r²SCAN gives the bcc Mo Σ13 (431)[-111] symmetric tilt grain boundary containing Nb (substitutional at the most open Mo site, one solute per 1.01 nm²) (remark: this method missed its lab check) an E_seg vs. substitutional solute in bulk Mo (E_seg < 0: segregation favored) of -0.30 eV.
r²SCAN predicts that Re-segregated Mo(110)/3C-SiC(111) coincidence interface, Si-terminated (solute at an Mo site, 3.1 Å from the interface plane, 0.84 nm² of interface per solute atom, matching 6:5 surface unit cells, rotated 19.5°, SiC at 2.3% and 0.2% strain) (remark: not checked against measurements; an idealized interface, with no sites tried inside the SiC) has an E_seg vs. substitutional solute in bulk Mo (E_seg < 0: segregation favored) of -0.18 eV.
r²SCAN gives Cl at the coincidence interface of Mo(110) with β-Si3N4(0001) (substituting for Mo 0.5 Å from the interface plane, one solute atom per 1.05 nm², matched at 15:2 surface cells, rotated by 19.5°, Si3N4 strained by 3.6% and 1.5%) (remark: not checked against measurements; an idealized interface, with no sites tried inside the Si3N4) an E_seg vs. substitutional solute in bulk Mo (E_seg < 0: segregation favored) of -2.30 eV.
r²SCAN predicts that Mn at the Mo(110)/α-Al2O3(0001) coincidence interface with Al-terminated α-Al2O3 (1 solute per 0.77 nm², 11:4 surface unit cell match, twist angle 7.1°, Al2O3 strain 2.4% and -3.9%) (remark: not checked against measurements; an idealized interface, with no sites tried inside the Al2O3; the cell's two interfaces act on each other across the thin layer) has a segregation energy at the most stable site, relative to a substitutional site in bulk Mo (negative = favorable segregation) of -0.89 eV.
RPBE predicts that interfacial S in Mo(110)/bcc Ta(110) matched in a coincidence cell (area per solute 0.63 nm², surface cell ratio 9:8, relative rotation 19.5°, residual Ta strain 1.1% / 1.1%) (remark: not checked against measurements; an idealized interface, with no sites tried inside the Ta; an atom of the conductor has entered the other material) has a segregation energy at the most stable site, relative to a substitutional site in bulk Mo (negative = favorable segregation) of -2.10 eV.
GGA-PBEsol predicts that Mg at the Mo(110)/Ru(0001) coincidence interface (area per solute 1.05 nm², surface cell ratio 15:16, relative rotation 24.7°, residual Ru strain 3% / 0.9%) (remark: not checked against measurements; an idealized interface, with no sites tried inside the Ru) has a segregation energy at the most stable site, relative to a substitutional site in bulk Mo (negative = favorable segregation) of -0.35 eV.
GGA-PBEsol predicts that Cl at the Mo(110)/TaN(0001) coincidence interface with N-terminated WC-type TaN (1 solute per 1.05 nm², 15:14 surface unit cell match, twist angle 0.4°, TaN strain 1.4% and -0.7%) (remark: not checked against measurements; an idealized interface, with no sites tried inside the TaN) has a segregation energy at the most stable site, relative to a substitutional site in bulk Mo (negative = favorable segregation) of -0.99 eV.
RPBE predicts that fluorine at the coincidence-lattice interface of molybdenum (110) with the nitrogen-terminated (111) face of TiN (1 solute per 0.98 nm², 14:13 surface unit cell match, twist angle 0.8°, TiN strain 0.2% and -2.7%) (remark: not checked against measurements; an idealized interface, with no sites tried inside the TiN) has a segregation energy at the most stable site, relative to a substitutional site in bulk Mo (negative = favorable segregation) of -2.31 eV.